Computed values

## iPrOH adsorbed on Si(111), with one H on each top Si atom, coverage 0.87 per nm², intact
rev-vdW-DF2//r2SCAN+rVV10 results
remark: not checked against measurements
adsorption energy (negative if bound): -0.27 eV

## Mo(C6H6)2 on β-Si3N4(0001) with surface coverages of 6.0 NH2/nm² and 6.0 NH/nm², molecular adsorption, coverage 0.67 nm⁻²
ωB97M-V//r2SCAN+rVV10 results
remark: not checked against measurements
adsorption energy (negative if bound): -0.67 eV

## AlF on Rh(211)
r2SCAN+rVV10//rev-vdW-DF2 results
remark: the same calculation in rev-vdW-DF2 missed its lab check; the slab's lower magnetic state isn't used
adsorption energy (negative if bound): -4.48 eV
formation energy (against Al(s), HF(g) and H2(g)): -4.03 eV

## COF2 on unpassivated, bare Cu(111), molecular adsorption, coverage 1.14 nm⁻²
rev-vdW-DF2 results
remark: the same calculation in r2SCAN+rVV10 missed its lab check
adsorption energy (negative if bound): -0.17 eV

## Ta(NtBu)(NEt2)3 adsorbed on a free monolayer of MoS2, molecular adsorption, coverage 0.72 nm⁻²
RPBE-D3//r2SCAN+rVV10 results
remark: not checked against measurements
adsorption energy (negative if bound): -1.13 eV

## NiCp2 adsorbed on bare W(110), molecular adsorption, coverage 0.88 nm⁻²
rev-vdW-DF2 results
remark: the same calculation in r2SCAN+rVV10 missed its lab check; partly dissociated, with a bond stretched by over 18%
adsorption energy (negative if bound): -5.15 eV

## tricarbonyl(2,3-dimethylbutadiene)ruthenium adsorbed on bare RuAl(110), molecular adsorption, coverage 1.00 nm⁻²
rev-vdW-DF2 results
remark: the same calculation in r2SCAN+rVV10 missed its lab check; at best metastable, as a reacted form is lower in r2SCAN+rVV10
adsorption energy (negative if bound): -3.98 eV

## SiH2(NHtBu)2 adsorbed on fluorinated monoclinic HfO2(-111), with 18.3 F per nm², molecular adsorption, coverage 0.76 nm⁻²
ωB97M-V//r2SCAN+rVV10 results
remark: not checked against measurements; the surface is metastable, as it has a lower form; a bond of the surface opens
adsorption energy (negative if bound): -1.15 eV

## hexafluoroacetylacetone (enol) adsorbed on bare Ge(100), with buckled dimers (p(2×2)), molecular adsorption, coverage 0.78 nm⁻²
HSE06-D3//r2SCAN+rVV10 results
remark: the same calculation in r2SCAN+rVV10 missed its lab check
adsorption energy (negative if bound): -1.82 eV

## HfCl4 adsorbed on a free monolayer of WSe2, coverage 0.66 per nm², intact
RPA@PBEsol//r2SCAN+rVV10 results
remark: not checked against measurements
adsorption energy (negative if bound): -0.41 eV

## imidazole adsorbed on hydroxylated anatase TiO2(001), with 4.7 terminal OH per nm², molecular adsorption, coverage 0.78 nm⁻²
ωB97M-V//r2SCAN+rVV10 results
remark: not checked against measurements; the real surface's reconstruction is left out
adsorption energy (negative if bound): -1.24 eV

## O adatom on a bare Ag(111) slab, adsorbate density 0.87 nm^-2
vdW-DF2 results
remark: the same calculation in r2SCAN+rVV10 missed its lab check
adsorption energy (negative if bound): -3.40 eV
adsorption energy (against half a free O2 molecule): -0.70 eV

## XeF2 adsorbed on bare α-quartz SiO2(0001), closed by siloxane bridges, coverage 0.70 per nm², intact
HSE06-D3//r2SCAN+rVV10 results
remark: not checked against measurements
adsorption energy (negative if bound): -0.35 eV

## SiCl3F adsorption on Si-terminated MnP-type RhSi(011), axes ordered b < a < c
r2SCAN+rVV10//rev-vdW-DF2 results
remark: the same calculation in rev-vdW-DF2 missed its lab check
adsorption energy (negative if bound): -0.49 eV
formation energy (against HF(g), SiH4(g), HCl(g) and H2(g)): -4.35 eV

## atomic F coadsorbed with 16.2 preadsorbed Si atoms per nm² on Mo(321), supercell area of 1.11 nm²
RPBE//rev-vdW-DF2 results
remark: the same calculation in rev-vdW-DF2 missed its lab check on clean surfaces; the surface itself rearranges
adsorption energy (negative if bound): -4.95 eV
change in adsorption energy from the clean surface (positive if weaker): 0.41 eV

## atomic H adsorbed on fluorinated monoclinic ZrO2(001), with 7.5 bridging F per nm², coverage 0.93 per nm²
RPBE-D3//r2SCAN+rVV10 results
remark: not checked against measurements
adsorption energy (negative if bound): -1.07 eV
adsorption energy (against half a free H2 molecule): 1.22 eV

## Si-terminated hexagonal MoSi2(10-11) with adsorbed MoO2Cl2
r2SCAN+rVV10//rev-vdW-DF2 results
remark: the same calculation in rev-vdW-DF2 missed its lab check
adsorption energy (negative if bound): -3.80 eV
formation energy (against Mo(s), HCl(g), H2O(g) and H2(g)): -4.12 eV

## NH2 precursor or reactant on an unpassivated α-Al2O3(0001) surface, molecular adsorption, coverage 0.73 nm⁻²
rev-vdW-DF2//r2SCAN+rVV10 results
remark: not checked against measurements
adsorption energy (negative if bound): -1.79 eV

## CH3CHCH2 adsorbed on Si-terminated PtSi(011) (axes b < a < c)
r2SCAN+rVV10//rev-vdW-DF2 results
remark: the same calculation in rev-vdW-DF2 missed its lab check
adsorption energy (negative if bound): -2.05 eV
formation energy (against CH4(g) and H2(g)): 1.11 eV

## adsorbed O3 on β-Ga2O3(010) after fluorination to 2.9 terminal plus 8.7 bridging F per nm², molecular adsorption, coverage 0.73 nm⁻²
r2SCAN+rVV10 results
remark: not checked against measurements; the surface is metastable, as it has a lower form
adsorption energy (negative if bound): -0.85 eV

## CpH adsorbed on Sc/Si-terminated ScSi(010) (axes c < a < b)
optB88-vdW//rev-vdW-DF2 results
remark: the same calculation in rev-vdW-DF2 missed its lab check
adsorption energy (negative if bound): -1.49 eV
formation energy (against CH4(g) and H2(g)): 4.49 eV

## (3-dimethylaminopropyl)dimethylindium adsorbed on amorphous InGaZnO4 with 6.9 OH per nm², coverage 0.86 per nm², intact
RPBE-D3//r2SCAN+rVV10 results
remark: not checked against measurements; partly dissociated, with a bond stretched by over 18%; one small patch, and a learned potential made the glass; the surface is metastable, as it has a lower form; a bond of the surface opens
adsorption energy (negative if bound): -1.06 eV

## CH3C(CH3)O adsorbate on the silicon-terminated (111) face of TiSi2 in the C54 structure
optB88-vdW//rev-vdW-DF2 results
remark: the same calculation in rev-vdW-DF2 missed its lab check
adsorption energy (negative if bound): -1.22 eV
formation energy (against CH4(g), H2O(g) and H2(g)): 1.59 eV

## AlMe3 adsorbed on Co(0001), with a full layer of H in fcc hollows, molecular adsorption, coverage 1.19 nm⁻²
rev-vdW-DF2 results
remark: not checked against measurements; counts from the monomer, though the vapour can be largely dimers
adsorption energy (negative if bound): -0.50 eV